DFT results

| crystal | symmetry | system | theory | remark | result |
|---|---|---|---|---|---|
| trigonal Mo2NbTaP4 | P3m1 | - | r2SCAN meta-GGA | - | density of states within about 0.2 eV of the Fermi energy 0.435 states/eV per atom |
| NbW | P4/mmm | - | AM05 | - | density of states within about 0.2 eV of the Fermi energy 0.636 states/eV per atom; average electron speed at the Fermi level 7.426 10⁵ m/s |
| TiMoPt2Ni2 | C2/m | +2% biaxial strain in the (001) plane, other dimensions held | DFT (PBE) | - | density of states within about 0.2 eV of the Fermi energy 0.821 states/eV per atom; strain energy 15.19 meV atom⁻¹; mean biaxial stress (tension positive) 8.773 GPa |
| orthorhombic BiSbTe3 | Immm | - | DFT (PBE) | - | density of states within about 0.2 eV of the Fermi energy 0.673 states/eV per atom |
| hexagonal GaNi2 | P63/mmc | - | PW91 | doubtful | density of states within about 0.2 eV of the Fermi energy 0.501 states/eV per atom |
| orthorhombic PtCoFe2B2 | Fmm2 | - | DFT-LDA | doubtful | density of states within about 0.2 eV of the Fermi energy 1.036 states/eV per atom; spin polarisation in the vicinity of the Fermi level -40.58 % |
| orthorhombic Ni5CoFeMn | Pmm2 | - | DFT (PBEsol) | - | density of states within about 0.2 eV of the Fermi energy 0.836 states/eV per atom; spin polarisation in the vicinity of the Fermi level -14.18 %; largest single-site spin moment (m_max) 3.094 μB |
| B20 NiSi | - | +2.4% biaxial strain in the (001) plane | DFT (PBEsol) | - | density of states within about 0.2 eV of the Fermi energy 0.312 states/eV per atom; strain energy 5.654 meV atom⁻¹; mean biaxial stress (tension positive) 3.374 GPa |
| trigonal ZrTaN2 | P3m1 | at 6 GPa | DFT-LDA | - | density of states within about 0.2 eV of the Fermi energy 0.721 states/eV per atom; average electron speed at the Fermi level 2.898 10⁵ m/s |
| orthorhombic Ti4Si3Ge | Fmmm | -2.4% uniaxial strain along [001] | r2SCAN meta-GGA | - | density of states within about 0.2 eV of the Fermi energy 0.536 states/eV per atom; strain energy 2.030 meV atom⁻¹; σ_uniaxial (tensile > 0) -1.762 GPa |
| CSi9 | I-4m2 | - | vdW-DF-cx | doubtful | density of states within about 0.2 eV of the Fermi energy 0.039 states/eV per atom |
| monoclinic Ti3HfSi4 | Pm | -4.5% biaxial strain in the (001) plane, other dimensions held | MS2 | - | density of states within about 0.2 eV of the Fermi energy 0.261 states/eV per atom |